Simulation summary

Crystal & System & Functional & Remark & Result \\
\hline
Ru(0001) (clean surface) & reaction HfCl4 → HfCl3* + Cl* at a full inhibitor layer of CF3COOH (bound by CF3COOH → C2O2F3* + ½ H2; 6.3 per nm²), less one molecule per cell,, 1.57 nm² cell & rev-vdW-DF2//r²SCAN+rVV10 & not checked against measurements; from a constrained structure, not a true saddle; includes a rearrangement of the surface; the inhibitors move aside, over an unknown barrier; the top may be a constrained point on the way into the layer & transition-state level, with the zero of energy at the separated reactants 0.85 eV; change in transition-state energy on inhibition, inhibited minus uninhibited, most favourable site on each surface 3.18 eV \\
W(110) (clean surface) & reaction HfCp(NMe2)3 → C11H22HfN3* + H* (by C-H scission; HfCp(NMe2)3 = (cyclopentadienyl)tris(dimethylamido)hafnium) at a full inhibitor layer of acetic acid (bound by AcOH → C2H3O2* + ½ H2; 7.4 per nm²), 1.48 nm² cell & r²SCAN+rVV10 & not checked against measurements; from a constrained structure, not a true saddle; the inhibitors move aside, over an unknown barrier & transition-state level, with the zero of energy at the separated reactants 3.50 eV; activation barrier from the adsorbed state 4.12 eV; change in transition-state energy on inhibition, inhibited minus uninhibited, most favourable site on each surface 6.72 eV \\
a-SiO2 with a surface OH coverage of 4.1 per nm² & reaction O-H* + MoO2Cl2 → O-MoO2Cl* + HCl at a full inhibitor layer of CF3COOH (bound by CF3COOH + OH* → C2O2F3* + H2O; 3.4 per nm²), less one molecule per cell,, 1.45 nm² cell & ωB97M-V//r²SCAN+rVV10 & not checked against measurements; one patch of a glass that a learned potential made; the slab has a lower form & transition-state level, with the zero of energy at the separated reactants 0.34 eV; activation barrier from the adsorbed state 1.09 eV; E(adsorbed products) − E(separated reactants) -0.35 eV; overall reaction energy, separated reactants to separated products 0.01 eV \\
amorphous Ta2O5 with 4.7 OH per nm² & reaction [C4H9O3P]H* + HfCl4 → [C4H9O3P]HfCl3* + HCl at a full inhibitor layer of butylphosphonic acid (bound by BuPO3H2 + OH* → PC4H10O3* + H2O; 4.7 per nm²), 1.27 nm² cell & rev-vdW-DF2//r²SCAN+rVV10 & not checked against measurements; one patch of a glass that a learned potential made; the slab has a lower form & transition-state level, with the zero of energy at the separated reactants 0.69 eV; activation barrier from the adsorbed state 1.12 eV; overall reaction energy, separated reactants to separated products 0.14 eV \\
a-HfO2 with a surface OH coverage of 6.7 per nm² & reaction O-H* + HfCp2Me2 → O-Hf(C5H5)2Me* + CH4 (HfCp2Me2 = bis(cyclopentadienyl)dimethylhafnium) at a full inhibitor layer of aniline (bound by aniline + OH* → C6H6N* + H2O; 4.2 per nm²), 1.19 nm² cell & rev-vdW-DF2//r²SCAN+rVV10 & not checked against measurements; from a constrained structure, not a true saddle; one patch of a glass that a learned potential made & transition-state level, with the zero of energy at the separated reactants 5.49 eV; activation barrier from the adsorbed state 6.07 eV; change in transition-state energy on inhibition, inhibited minus uninhibited, most favourable site on each surface 5.76 eV \\
amorphous Si3N4, surface groups: 4.3 NH2/nm² + 4.3 NH/nm² & reaction [C2F3O2]* + Ru(tmm)(CO)3 → [C2F3O2]Ru(tmm)(CO)2* + CO (Ru(tmm)(CO)3 = tricarbonyl(trimethylenemethane)ruthenium) at a full inhibitor layer of CF3COOH (bound by CF3COOH + NH2* → C2O2F3* + NH3; 3.4 per nm²), less one molecule per cell,, 1.16 nm² cell & rev-vdW-DF2//r²SCAN+rVV10 & not checked against measurements; an unconfirmed saddle; its edge-sharing tetrahedra may be unusually reactive; one patch of a glass that a learned potential made; the slab has a lower form & transition-state level, with the zero of energy at the separated reactants 1.26 eV; activation barrier from the adsorbed state 1.86 eV \\
amorphous SrTiO3 & reaction Sr-O + H2O → Sr-OH + H-O of one molecule with one Sr-O bond, at one 2.41 Å bond picked for a low product, with the attacked Sr bonded to 7 O, and the leaving O to 1 Ti and 3 Sr at angles of 98°, 112° and 116° to the bond & r²SCAN on r²SCAN+rVV10 geometries & barely checked against measurements; a learned potential made the glass; other bonds change too; probably about 0.2 eV too low, to judge by coupled cluster on molecules; the search is unsure in glasses with a metal; the attacked bond doesn't fully break & energy of the transition state with respect to the separated reactants (free molecule and glass) -0.41 eV; activation barrier ΔE‡ referenced to the molecule's most stable precursor state at the bond 0.58 eV \\
bare TiN(100) slab & reaction Ru(dmbd)(CO)3 → Ru(dmbd)(CO)2* + CO* (Ru(dmbd)(CO)3 = tricarbonyl(2,3-dimethylbutadiene)ruthenium) at a full inhibitor layer of butanethiol (bound by BuSH → C4H9S* + ½ H2; 5.6 per nm²), 1.78 nm² cell & optB88-vdW//r²SCAN+rVV10 & not checked against measurements; from a constrained structure, not a true saddle; the inhibitors move aside, over an unknown barrier; the reference layer relaxed to a lower form & transition-state level, with the zero of energy at the separated reactants 5.63 eV; change in transition-state energy on inhibition, inhibited minus uninhibited, most favourable site on each surface 6.48 eV \\